Computed values

At the r2SCAN meta-GGA level, rhombohedral Li7O3 in R-3m, No. 166 (remark: the magnetic order is undecided) shows a net magnetization of 0.10 μB per atom. At the r2SCAN+rVV10 level, orthorhombic Fe4S3 in Pna21, No. 33 shows a net magnetization of 0.00 μB per atom. At the r2SCAN+rVV10 level, monoclinic ZnAg5Cs5As4 in P2/m, No. 10 shows a net magnetization of 0.00 μB per atom. According to r2SCAN+rVV10, Ge2TeSe in R-3m has a net magnetization of 0.00 μB per atom. At the r2SCAN+rVV10 level, orthorhombic InC2 in Immm, No. 71 shows a net magnetization of 0.00 μB per atom. At the r2SCAN meta-GGA level, monoclinic Fe2V2C3 in C2/m, No. 12 shows a net magnetization of 0.00 μB per atom. According to r2SCAN meta-GGA, orthorhombic HfB in Cmcm, No. 63 has a net magnetization of 0.00 μB per atom. According to r2SCAN+rVV10, Cr4SeS5 in Iba2 has a net magnetization of 1.20 μB per atom.